Simulation summary

Within HSE06, triclinic In₄S₂Te₃Se (space group No. 1) ((010) biaxial strain, ε = +1%) is found to have a volume of 33.6 Å³/atom.
hexagonal zinc oxide (ZnO) (space group No. 186) was studied in r²SCAN (remark: doubtful: two programs disagree under PBEsol), where its lowest optical phonon at the zone centre (negative if imaginary) equals 65.91 cm⁻¹.